Calculated properties

DFT (r2SCAN) predicts that ScRu4ZnGa2 intermetallic in P4/mmm has a shear modulus of 85.0 GPa, an E of 222 GPa, a Poisson ratio (ν) of 0.31, a mass density of 9.59 g/cc, a bulk modulus −V(∂P/∂V) of 193 GPa and an elastic anisotropy (universal index) of 0.43.

DFT (r2SCAN) gives DyCuSn in P63mc an enthalpy of formation of -0.68 eV/atom.